First-principles data

Crystal, System, Theory, Remark, Result
"m-Hf0.5Zr0.5O2 (011) slab in vacuum (P21/c, 8 cation layers)", "hafnium and zirconium occupying alternate planes, 3 HF added to each face of the 38 Å² cell", one-shot HSE06 on r2SCAN+rVV10 orbitals and geometries, not checked against measurements; sensitive to the arrangement of H; the k-mesh can miss a band edge, ionisation energy I measured to the upper of the slab's two vacuum levels 8.67 eV; lower of the two faces' vacuum levels minus the valence band edge energy 8.61 eV; E_EA on the high-vacuum-level side of the film 2.99 eV; lower-vacuum-level-side electron affinity 2.93 eV; calculated band gap (counting any surface states) 5.68 eV
isolated slab with 6 metal-atom layers built from bulk ferroelectric Pca21 HfO2 in the (100) orientation, "polar axis c, 1×2 cell, bare, 1 Al for Hf and 1 F for O per 51 Å² cell, dopants in the second cation layer", one-shot HSE06 on r2SCAN+rVV10 orbitals and geometries, not checked against measurements; includes a lasting rearrangement of the host; the k-mesh can miss a band edge, ionization energy of the surface near the dopants 8.86 eV; IE (face away from the dopants) 8.45 eV; surface electron affinity on the side of the slab closer to the dopants 3.31 eV; EA (far face) 2.89 eV; calculated band gap (counting any surface states) 5.55 eV
"anatase TiO2 (101) (bulk I41/amd, free-standing slab, 6 cation layers)", "2×1 cell, bare faces, 2 neodymium in place of titanium and 1 oxygen vacancy per 39 Å² cell, dopants in the first cation layer from the surface", r2SCAN+rVV10, not checked against measurements; the k-mesh can miss a band edge; 4f levels left out, ionization energy of the surface near the dopants 5.93 eV; IE (face away from the dopants) 7.69 eV; surface electron affinity on the side of the slab closer to the dopants 3.26 eV; EA (far face) 5.02 eV; calculated band gap (counting any surface states) 2.67 eV
a free-standing (101) film of 6 cation layers cut from tetragonal (P42/nmc) ZrO2, "indexed on a 3.6 × 3.6 × 5.2 Å cell, bare, doped with 1 Al for Zr and 1 F for O per 45 Å² cell, dopants in the middle layers", one-shot HSE06 on r2SCAN+rVV10 orbitals and geometries, not checked against measurements; the k-mesh can miss a band edge, ionisation energy I measured to the upper of the slab's two vacuum levels 7.88 eV; lower of the two faces' vacuum levels minus the valence band edge energy 7.85 eV; E_EA on the high-vacuum-level side of the film 2.41 eV; lower-vacuum-level-side electron affinity 2.38 eV; calculated band gap (counting any surface states) 5.47 eV
a free-standing (101) film of 6 cation layers cut from anatase (I41/amd) TiO2, "2×1 cell, bare, doped with 2 Al for Ti and 1 O vacancy per 39 Å² cell, dopants in the middle layers", one-shot HSE06 on r2SCAN+rVV10 orbitals and geometries, not checked against measurements; the k-mesh can miss a band edge, ionisation energy I measured to the upper of the slab's two vacuum levels 8.50 eV; lower of the two faces' vacuum levels minus the valence band edge energy 8.34 eV
isolated slab with 6 metal-atom layers built from bulk ferroelectric Pca21 Hf0.5Zr0.5O2 in the (100) orientation, "polar axis c, Hf and Zr in alternate planes, 1×2 cell, bare, doped with 1 Ta for Hf and 1 N for O per 51 Å² cell, dopants in the outermost cation layer at the face with the lower vacuum level before doping", one-shot HSE06 on r2SCAN+rVV10 orbitals and geometries, not checked against measurements; the doped film is only metastable; the k-mesh can miss a band edge, I_P at the higher-vacuum-level face (pre-doping) 8.36 eV; ionisation energy at the face with the lower vacuum level before doping 7.92 eV; EA of the face with the higher vacuum level before doping 3.69 eV; EA of the face with the lower vacuum level before doping 3.25 eV; calculated band gap (counting any surface states) 4.66 eV
free-standing (01-11) film of 6 cation layers cut from hexagonal (P-3m1) La2O3, "Miller indices referred to a 3.9 × 3.9 × 6.1 Å cell, 2×1 surface cell, 3 HF adsorbed per 55 Å² cell on each surface", one-shot HSE06 on r2SCAN+rVV10 orbitals and geometries, this method missed its lab check; sensitive to the arrangement of H; the k-mesh can miss a band edge, ionization energy from the bulk VBM averaged over both surfaces 6.46 eV
a free-standing (100) film of 6 cation layers cut from θ (C2/m) Al2O3, "indexed on a 11.8 × 2.9 × 5.6 Å cell, 2×1 cell, with 1 × (O replaced by 2 Cl) on each face per 33 Å² cell", one-shot HSE06 on r2SCAN+rVV10 orbitals and geometries, this method missed its lab check; the k-mesh can miss a band edge, ionization energy from the bulk VBM averaged over both surfaces 10.43 eV
isolated slab with 6 metal-atom layers built from bulk ferroelectric Pca21 Hf0.5Zr0.5O2 in the (001) orientation, "polar axis c, Hf and Zr in alternate planes, 1×2 cell, with 2 × (OH⁻ added on the positive face and H⁺ added on the negative face), doped with 1 Y for Hf and 1 interstitial H per 53 Å² cell, dopants in the outermost cation layer at the polarization's positive face", one-shot HSE06 on r2SCAN+rVV10 orbitals and geometries, not checked against measurements; includes a lasting rearrangement of the host; sensitive to the arrangement of H; the k-mesh can miss a band edge, ionization energy I at the face with positive polarization charge 7.02 eV; IE of the P⁻ face 6.58 eV; electron affinity (positive polarization face) 1.75 eV; electron affinity χ of the negatively poled surface 1.31 eV; calculated band gap (counting any surface states) 5.27 eV
"freestanding (100)-oriented film of rocksalt ZnO (Fm-3m, 8 cation layers thick)", "2×2 surface unit cell, area 36 Å², HF adsorbed on both sides, 2 on each", r2SCAN+rVV10, the same calculation in HSE06 missed its lab check; sensitive to the arrangement of H; the k-mesh can miss a band edge, ionization energy from the bulk VBM averaged over both surfaces 4.29 eV
isolated slab with 6 metal-atom layers built from bulk ferroelectric Pca21 ZrO2 in the (001) orientation, "polar axis c, 1×2 cell, with 2 × (OH⁻ added on the positive face and H⁺ added on the negative face), doped with 1 La for Zr and 1 interstitial H per 53 Å² cell, dopants in the middle layers", r2SCAN+rVV10, not checked against measurements; sensitive to the arrangement of H; the k-mesh can miss a band edge, ionization energy I at the face with positive polarization charge 6.81 eV; IE of the P⁻ face 6.95 eV; electron affinity (positive polarization face) 2.86 eV; electron affinity χ of the negatively poled surface 3.00 eV; calculated band gap (counting any surface states) 3.95 eV
"t-ZrO2 (100) slab in vacuum (P42/nmc, 8 cation layers)", "Miller indices based on a 3.6 × 3.6 × 5.2 Å unit cell, each surface carrying 3 extra O in peroxide form per 37 Å² cell", one-shot HSE06 on r2SCAN+rVV10 orbitals and geometries, not checked against measurements; it may have no barrier to the lower form; only metastable; the k-mesh can miss a band edge, ionisation energy I measured to the upper of the slab's two vacuum levels 8.42 eV; lower of the two faces' vacuum levels minus the valence band edge energy 8.02 eV; E_EA on the high-vacuum-level side of the film 3.98 eV; lower-vacuum-level-side electron affinity 3.58 eV; calculated band gap (counting any surface states) 4.44 eV